Q: What does HSE06 give for a neutral Ca vacancy in Ca2Mg5As3N2 (I4/mmm) (24-atom cell)?
A: The density of states within about 0.4 eV of the Fermi level is 0.470 states/eV per atom.

Q: What does MS-PBEl give for a Co_{Ni} center (6-fold site) in Ni2AgAl3 (#156) (1-in-8 replacement)?
A: The density of states within about 0.4 eV of the Fermi level is 0.519 states/eV per atom.

Q: What does LDA give for a Bi_{Pt} center in L10 CoPt (1-in-16 replacement)?
A: The density of states within about 0.4 eV of the Fermi level is 1.313 states/eV per atom, the spin polarisation near the Fermi level is -54.95 %, the net spin moment of the cell is 33.44 μB and the largest spin moment on one atom is 1.793 μB.

Task: estimate the r²SCAN result for AuCu2 (#194).
Answer: density of states within about 0.4 eV of the Fermi level 0.300 states/eV per atom

Task: estimate the HSE06 result for La5In3 (#140).
Answer: density of states within about 0.4 eV of the Fermi level 0.787 states/eV per atom

Task: estimate the PBEsol result for a neutral V_{Y} center in Mg5LaY2 (#139) (40-atom supercell) (remark: doubtful: the average over energy may be far from the value at the Fermi level itself, and can even change the other way).
Answer: density of states within about 0.4 eV of the Fermi level 0.816 states/eV per atom

Task: estimate the r2SCAN+SOC result for HfTa2MoC3 (#8).
Answer: density of states within about 0.4 eV of the Fermi level 0.253 states/eV per atom

Q: What does v2-sregTM give for a Re_{Cr} center in Cr (#229) (1-in-32 replacement)?
A: The density of states within about 0.4 eV of the Fermi level is 0.925 states/eV per atom, the net spin moment of the cell is 0.030 μB and the largest spin moment on one atom is 0.024 μB.

Q: What does HSE06 give for substitutional vanadium on the niobium site in NbRu2Ni (#123) (1-in-8 replacement)?
A: The density of states within about 0.4 eV of the Fermi level is 0.561 states/eV per atom.

Q: What does PBEsol give for a neutral V_{Ta} center in TaRhCoZn (#119) (32-atom supercell)?
A: The density of states within about 0.4 eV of the Fermi level is 0.560 states/eV per atom.

Task: estimate the r2SCAN+rVV10 result for a neutral Si_{C} center (site 2 of 3) in Si5C3 (#156) (32-atom supercell).
Answer: density of states within about 0.4 eV of the Fermi level 0.129 states/eV per atom

Task: estimate the rVV10 result for a neutral H interstitial in SnMoTe4 (P-6m2) (24-atom cell).
Answer: density of states within about 0.4 eV of the Fermi level 0.418 states/eV per atom

Task: estimate the HISS result for a Zn_{In} center in Ba9In4N (#2) (1-in-8 replacement).
Answer: density of states within about 0.4 eV of the Fermi level 0.820 states/eV per atom

Q: What does PBEsol give for Rh5Pt (P-62m)?
A: The density of states within about 0.4 eV of the Fermi level is 1.700 states/eV per atom.

Task: estimate the HSE06 result for a neutral N_{i} center in Sc3Ni7B2 (#12) (36-atom supercell).
Answer: density of states within about 0.4 eV of the Fermi level 0.372 states/eV per atom

Task: estimate the r²SCAN result for a neutral Sr vacancy (8-fold site) in Sr8In2P (P-1) (33-atom cell).
Answer: density of states within about 0.4 eV of the Fermi level 0.804 states/eV per atom

Task: estimate the HSE06 result for a Ba_{Sr} center (3-fold site) in Sr5As3 (#193) (1-in-20 replacement).
Answer: density of states within about 0.4 eV of the Fermi level 0.205 states/eV per atom

Q: What does LDA give for a Pb_{Al} center (site 3 of 3) in HfNi4Al3 (#123) (1-in-12 replacement)?
A: The density of states within about 0.4 eV of the Fermi level is 0.532 states/eV per atom.

Task: estimate the PBEsol result for WPt2Ge3 (#26).
Answer: density of states within about 0.4 eV of the Fermi level 0.236 states/eV per atom

Task: estimate the HSE06 result for a W_{Pd} center in MoSi2-type Ti2Pd (1-in-9 replacement).
Answer: density of states within about 0.4 eV of the Fermi level 0.526 states/eV per atom

Q: What does HISS give for a neutral Zr_{i} center in MgZr3Pt2PdIn2 (#8) (27-atom supercell)?
A: The density of states within about 0.4 eV of the Fermi level is 0.298 states/eV per atom.

Task: estimate the HISS result for a S_{Te} center (next to 1 Ge and 2 Sb) in a sheet of GeSbTe3 (8.33% S doping).
Answer: density of states within about 0.4 eV of the Fermi level 0.401 states/eV per atom

Task: estimate the HSEsol result for a Zn_{V} center in L10 VIr (#123) (1-in-16 replacement).
Answer: density of states within about 0.4 eV of the Fermi level 0.679 states/eV per atom

Task: estimate the r²SCAN result for IrNiCuGa3 (P4mm).
Answer: density of states within about 0.4 eV of the Fermi level 0.295 states/eV per atom